Computed values

formula & symmetry & case & functional & remark & energy of formation [eV] \\
\hline
ordered Cd0.5Zn0.5S0.625Te0.375 & P3m1, #156 & neutral zinc vacancy (V_Zn) (next to 4 Te), 48-atom supercell, elemental reference states & r²SCAN+D3(BJ) & doubtful: it includes the strain energy of another functional's geometry & 1.97 \\
WTa3S6Se2 & Imm2, #44 & neutral selenium vacancy (V_Se), 24-atom supercell, elemental reference states & r²SCAN+D3(BJ) & - & 2.25 \\
ordered Mg0.5Zn0.5S0.25Te0.75 & Pm, #6 & neutral tellurium vacancy (V_Te) (site 2 of 3), 32-atom supercell, elemental reference states & PBEsol+D3(BJ) & doubtful: it includes the strain energy of another functional's geometry & 3.39 \\
Fe3RuTa2 & P6_3/mmc, #194 & neutral tantalum on the ruthenium site (Ta_Ru), 36-atom supercell, elemental reference states & PET-OMat-S (machine-learned potential) & - & 0.61 \\